Computed values

Calculations on CH₃C(CH₂)OH(a) → CH₃C(CH)OH(a) + H(a) on CoSi₂(110)-Co/Si with optB88-vdW//rev-vdW-DF2 (remark: not checked against measurements) yield a reaction energy E_rxn, non-interacting separate adsorbates of 0.30 eV.

With HSE06-D3(BJ)//r2SCAN+rVV10, we obtain for the reaction [C5HF6O2]* + MoCl5 → Cl* + [C5HF6O2]MoCl4 at a full inhibitor layer of hexafluoroacetylacetone (enol) (bound by Hhfac + NH2* → C5HO2F6* + NH3; 1.7 per nm²), less one molecule per cell, on a-Si₃N₄ with an areal density of 4.3 per nm² for NH₂ and 4.3 per nm² for NH (1.16 nm² cell) (remark: not checked against measurements; a higher saddle may lie on the way; its edge-sharing tetrahedra may be unusually reactive; one patch of a glass that a learned potential made; other bonds change too; the slab has a lower form) an ETS relative to the separated reactants of 0.80 eV and an activation barrier from the adsorbed state of 2.26 eV.

With ωB97X-D3(BJ), we obtain for gaseous SiF4(NMe3)⁻ (doublet, in loosely held pieces, anion of: tetrafluoro(trimethylamine)silicon) (remark: the ion is at best metastable) a minimum internuclear distance r_min(Si–F) of 1.648 Å and a Si–N distance of 2.784 Å.

Calculations on the gas-phase dissociative electron attachment e⁻ + GaMe2(NHMe) → GaMe(NHMe)⁻ + CH3 with CCSD(T)//ωB97X-D3(BJ) (remark: not checked against measurements) yield a thermochemical reaction threshold ΔE(0 K) of 2.06 eV.

Calculations on adsorbed AlH(N(CH₃)₃) on Pt(111) with RPBE//rev-vdW-DF2 (remark: the same calculation in rev-vdW-DF2 missed its lab check; a pose with a barely broken bond is lower; some starts fell apart, so it may be short-lived) yield a reaction energy to form it from solid aluminum and gaseous CH₄, NH₃ and H₂ of 0.99 eV.

With r2SCAN on r2SCAN+rVV10 geometries, we obtain for reacted hexafluoroacetylacetone (enol) (turned into C6H5F6O2 (with CH3 from the slab, on Si)) on (101) face of alpha-cristobalite SiO₂ with 2.4 O-bound trimethylsilyl groups and 2.4 OH groups per square nanometre (coverage 0.61 per nm²) (remark: one of several forms of this termination; other products may be lower) a ΔE_vac (adsorbate-covered minus adsorbate-free surface) of 0.73 eV.

Calculations on the gas-phase dissociative electron attachment e⁻ + iBu → CH3CH(CH)CH3 + H⁻ (parent molecule: isobutyl radical) with B2GP-PLYP-D3(BJ)//ωB97X-D3(BJ) (remark: not checked against measurements) yield a thermochemical reaction threshold ΔE(0 K) of 4.03 eV.

With TASK on r2SCAN+rVV10 geometries, we obtain for a shorted capacitor of wurtzite Al0.67Sc0.33N (0001) between Al(111) electrodes (8 cation planes thick, ordered alloy with zigzag chains of the rarer cation, fcc Al strained to fit the film, abrupt single-domain model, with 1/3 N added for each outermost cation at its top interface, polarized away from the top interface) (remark: not checked against measurements; an electrode reconstructed; an electrode reconstructed in the reference capacitor) a change in electron barrier height at the top interface relative to the stoichiometric interface of -0.09 eV.

With LAK ΔSCF on r2SCAN geometries, we obtain for an In atom (neighbours O at 2.12, 2.18, 2.19, 2.28 and 2.50 Å; H at 1.83 Å; nearest metal Ga at 2.92 Å; 1.83 Å from the defect) at interstitial H (charge -1; as H on metal; nearest metals In at 1.8 Å, Zn at 2.0 Å, Zn at 2.4 Å, Zn at 2.5 Å and In at 3.2 Å) in low-density amorphous InGaZnO₄ (5.24 g/cm³) (remark: not checked against measurements; a learned potential made the glass; usually not the lowest form at this charge; without the cell's charged background, about 0.2 eV higher per unit of positive charge) an In 3d core-level shift (CLS) from the mean In binding energy in the pristine film of -0.26 eV.

With HSE, we obtain for the O interstitial near the interfaces of a HfO₂/SiO₂/Si(001) gate stack (0.6 Å into the Si from interface 1, the upper (001) face of Si against SiO2, bonded to 2 Si at charge 0, bonded to 2 Si at charge -2) (remark: one site in one model) a total spin magnetic moment (q = -2) of 0.00 μ_B, a shortest bond length of the O atom, to Si, charge state -2 of 1.701 Å and an IAO charge of the O atom, charge state -2 of -0.96 e.

With PBEsol ΔSCF on HSE06 geometries, we obtain for an N atom (bonded to 1 H at 1.02 Å and 3 Si at 1.79 to 1.88 Å; bonded to the added H; 2.0 Å into the amorphous Si3N4 from the interface) at interstitial H (charge +1; 1.5 Å into the amorphous Si3N4 from the interface) in a stack of Si(001)–Si₃N₄ interface (remark: atoms' shifts narrowly missed their lab check; one small model of the interface) a N 1s core-electron binding energy shift (ΔCEBE), zeroed at the interior average of the amorphous Si₃N₄ film without the defect of 2.11 eV, a N 1s core-level shift in the initial-state approximation, relative to the average for atoms inside the amorphous Si₃N₄ in the absence of the defect of 1.89 eV and a final-state contribution to the N 1s core-level shift relative to the mean line inside defect-free amorphous Si₃N₄ of 0.22 eV.

With HSE, we obtain for Ti-doped tetragonal HfO₂ (P42/nmc) with 3.12% of the cation sites substituted (stress-free, one quasi-random Hf31TiO64 cell) (remark: not checked against measurements) a calculated electronic band gap (counting any defect levels) of 5.36 eV.

Calculations on the reaction RhCl(PF3)2* → RhCl(PF3)* + PF3* on Rh(111) precovered with 10.2 Si per nm² (1.57 nm² cell) with harmonic transition-state theory on rev-vdW-DF2 (remark: this method missed its lab check on clean surfaces' barriers; an adsorbed state may be short-lived; it may split as it lands; the surface itself rearranges; only an estimate, as no saddle converged; may be too fast, as any rise to the separated fragments isn't counted) yield a log10 of the forward rate coefficient in s⁻¹ at 200 °C of 6.6, a log10 of the forward rate coefficient in s⁻¹ at 300 °C of 7.6 and a log10 of the forward rate coefficient in s⁻¹ at 400 °C of 8.2.

With r2SCAN+rVV10, we obtain for the reaction O-H* + SnCl4 → O-SnCl3* + HCl (first ligand exchange) on hydroxylated β-Ga2O3(010), with 5.8 terminal OH and 5.8 bridging OH per nm² (1.37 nm² cell) a product-state bond length of the newly formed Sn–O bond of 1.98 Å.

With r2SCAN+rVV10, we obtain for HfO₂ in the tetragonal P42/nmc structure with Pb replacing 6.25% of the cations, charge-balanced by vacancies on 3.12% of the O sites (stress-free, one quasi-random Hf30Pb2O62 cell) (remark: not checked against measurements; the tetragonal cell is distorted, and is tetragonal only on average) a bulk modulus K (VRH) of 212 GPa and a G_VRH of 81 GPa.

Calculations on CH3CH2C(O)CCCHCHC adsorbed on Mo(321) with rev-vdW-DF2 (remark: this method missed its lab check) yield a ΔEf (vs. CH₄(g), H₂O(g), H₂(g)) of 5.02 eV.

With r2SCAN+rVV10, we obtain for SiH₃ adsorbed at the bare (0001) face of α-Al₂O₃ (coverage 0.73 per nm², intact) (remark: at best metastable, as a reacted form is lower in r2SCAN+rVV10) a total Bader charge summed over the adsorbate atoms, net of nuclear charge of 0.84 e, a vacuum level shift upon adsorption of 0.54 eV and an absolute Hirshfeld spin moment of the adsorbate of 0.04 μ_B.

With r²SCAN, we obtain for a Ga atom (bonded to 4 O; to 5 O without the defect; 3.87 Å from the defect) at an O vacancy holding one H (charge -1; as H on metal; the missing O was bonded to 2 Ga and 1 Zn; nearest metals Ga at 1.6 Å, Ga at 1.7 Å, Zn at 2.1 Å, Zn at 2.6 Å and Zn at 3.5 Å) in amorphous Ga-Zn oxide (Ga:Zn = 1:2) (remark: such values missed their lab check; a learned potential made the glass; metals trap two of the electrons, and in HSE06 such forms are almost never as stable as charge +1) a NQCC C_Q for Ga-71 of 27.4 MHz and a quadrupole asymmetry parameter η of 0.37.

With r2SCAN+rVV10, we obtain for the short-circuited Cr/BaTiO₃/Cr heterostructure (tetragonal P4mm film, all layers (001)-oriented) (16 cation planes thick, ending in TiO2 below and BaO above, bcc Cr strained to fit the film, single domain, polarized away from the top interface, at the interface that the polarization points away from) (remark: not checked against measurements; an interface reacted) a surface density of contacts between the film's O and the electrode's Cr of 6.4 per nm², a length of the shortest contact between oxygen in the film and chromium in the electrode of 1.75 Å, a mean interfacial bond length between film O and electrode Cr of 1.75 Å, a surface density of contacts between the film's Ba and the electrode's Cr of 31.8 per nm², a length of the shortest contact between barium in the film and chromium in the electrode of 2.76 Å and a mean interfacial bond length between film Ba and electrode Cr of 3.49 Å.

Calculations on the gas-phase dissociative ionization e⁻ + Mg(NEtMe)(OH) → Mg(NEtMe) + OH⁺ + 2 e⁻ with ωB97M-V//ωB97X-D3(BJ) (remark: not checked against measurements) yield a thermochemical reaction threshold ΔE(0 K) of 17.73 eV.

Calculations on gaseous SeH (name: selenium monohydride) with ωB97M-V//ωB97X-D3(BJ) yield an adiabatic electron affinity Eea of 2.07 eV.

With a collision-limit estimate on ωB97M-V//PBE0-D3(BJ), we obtain for the gas-phase reaction GeH2Cl2 → GeH2Cl + Cl (remark: not checked against measurements) a maximum possible log10 k∞ at 200 °C, k∞ in s⁻¹ of -26.6, a maximum possible log10 k∞ at 300 °C, k∞ in s⁻¹ of -19.0 and a maximum possible log10 k∞ at 400 °C, k∞ in s⁻¹ of -13.6.

Calculations on the 16-formula-unit rutile TiO₂ cell containing 1 Mg in place of Ti and 1 more in interstitial positions (lowest arrangement found, stress-free, space group Cm, the ideal rutile cell's axes a ≤ b) with PBEsol on r2SCAN+rVV10 geometries (remark: not checked against measurements; the rutile cell can't hold a distortion that may lower it) yield a mean O Born charge Z* parallel to a of -2.68 e, an average Born effective charge of O along the b axis of -2.69 e and a mean O Born charge Z* parallel to the c axis of -3.40 e.

With HSE, we obtain for freestanding 1T-ZrSe₂ monolayer with one O adatom (remark: the same atoms are lower as another defect; such sites, shapes and spins missed their lab check) a total spin magnetisation (q = +2) of 0.0 μ_B, a dNN(O–Se), q = +2 of 1.97 Å, a Bader charge of the O atom in charge state +2 of -1.16 e, a dNN(O–Se), q = 0 of 1.66 Å, a perpendicular height of the O atom above the sheet's outermost atomic plane for q = 0 of 1.58 Å and a Bader charge of the O atom in charge state 0 of -0.96 e.

Calculations on the gas-phase reaction between GeH₄ and CH₃ yielding GeH₃ and CH₄ by abstraction with ωB97M-V//ωB97X-D3(BJ) yield a heat of reaction ΔH at 298 K of -84.0 kJ mol⁻¹, a free enthalpy of reaction ΔrG at 100 °C and 1 bar of -85.2 kJ mol⁻¹, a free enthalpy of reaction ΔrG at 200 °C and 1 bar of -85.3 kJ mol⁻¹, a free enthalpy of reaction ΔrG at 300 °C and 1 bar of -85.1 kJ mol⁻¹ and a free enthalpy of reaction ΔrG at 400 °C and 1 bar of -84.8 kJ mol⁻¹.

With optB88-vdW//rev-vdW-DF2, we obtain for the reaction cyclo[CH(SiH)CHCHCHCH]* → (Cp)* + SiH* on Si-terminated tetragonal MoSi2(112) (remark: not checked against measurements; the surface itself rearranges) a reaction energy E_rxn, non-interacting separate adsorbates of 0.27 eV.

With PBE0-D3(BJ)//ωB97X-D3(BJ), we obtain for the reactant complex of the gas-phase oxidative addition Rh(MeCp) + HI → RhH(MeCp)I (triplet) (remark: not checked against measurements) an enthalpy change from the free reactants at 298 K of -85.0 kJ mol⁻¹.

With r²SCAN, we obtain for interstitial H in a non-crystalline In-Ga-Zn mixed oxide (In:Ga:Zn = 3:2:1 by moles of metal) (charge +1, as a hydroxyl whose O is bonded to Ga at 1.97 Å, In at 2.22 Å, In at 2.47 Å, with the next O 1.93 Å from H) (remark: a learned potential made the glass; this method's wavenumbers just missed their lab check) a harmonic wavenumber of the O–H stretching mode of 3545 cm⁻¹, an interatomic distance of the O–H bond of 0.975 Å and a QB(H) of 0.60 e.

With ωB97M-V//ωB97X-D3(BJ), we obtain for the gas-phase dissociation Zr(OtBu)4⁻ → Zr(OtBu)3 + OtBu⁻ (remark: not checked against measurements; the ion is at best metastable) a dissociation energy (T = 0 K) of 2.86 eV.

Calculations on Ag at the Σ11 (113)[1-10] STGB of Ir (fcc) (substituting for Ir, 2.72 solute atoms per nm²) with PBEsol + SOC + Landauer transport (remark: the same calculation in r2SCAN missed its lab check on pure metals' clean boundaries; may not be converged) yield a segregation-induced change in GB specific resistance of 0.171 fΩ m², a specific resistance of 0.500 fΩ m², a ⟨R⟩, average electron reflection probability of 49.2 % and a Landauer conductance per unit cross-sectional area of 0.9841 ×10¹⁵ S/m².

With RPBE//r2SCAN+rVV10, we obtain for a neutral C atom on Si's site in clean Si(001)-2×1, strained by +1.5% in its plane (2.44 nm² cell) (remark: r2SCAN+rVV10 missed its lab check) a segregation energy from the ninth atomic layer to the top atomic layer (negative if favourable) of -0.92 eV, a segregation energy from the ninth atomic layer to the second atomic layer (negative if favourable) of -0.23 eV, a segregation energy from the ninth atomic layer to the third atomic layer (between the dimer rows) (negative if favourable) of 0.40 eV, a segregation energy from the ninth atomic layer to the third atomic layer (under a dimer row) (negative if favourable) of -0.70 eV, a segregation energy from the ninth atomic layer to the fourth atomic layer (between the dimer rows) (negative if favourable) of 0.28 eV and a segregation energy from the ninth atomic layer to the fourth atomic layer (under a dimer row) (negative if favourable) of -0.64 eV.

Calculations on hexagonal close-packed Zn (r2SCAN structure) with HSE06 + Boltzmann transport with a constant mean free path (remark: the same calculation in r2SCAN missed its lab check) yield an apparent carrier concentration from the magnitude of the mean Hall coefficient at 295 K of 3.97 ×10²² cm⁻³ and a Hall mobility per nm of mean free path at 295 K of 1.66 cm²/(V s).